orthorhombic LiZnCl3 (space group Cmc21) / rev-vdW-DF2 / electron effective mass: 0.47 m₀
rhombohedral RuAuF6 (space group R-3m) / WC (remark: doubtful) / electron effective mass: 1.91 m₀
N (space group P-1), at 1 GPa / rev-vdW-DF2 / electron effective mass: 1.15 m₀
tetragonal ZnAl2HfN4 (space group I-42m) / LDA / electron effective mass: 0.48 m₀
triclinic Sc2Si4O11 (space group P-1) / rev-vdW-DF2 / electron effective mass: 1.24 m₀
MgCd2ZnO4 (space group Pmm2) / MGGAC / electron effective mass: 0.21 m₀
cubic potassium manganese chloride / r2SCAN (remark: doubtful) / electron effective mass: 3.07 m₀
trigonal Ba3HfMn2O9 (space group P-3m1), +3% [0001]/[11-20] shear strain / r2SCAN (remark: doubtful) / electron effective mass: 0.61 m₀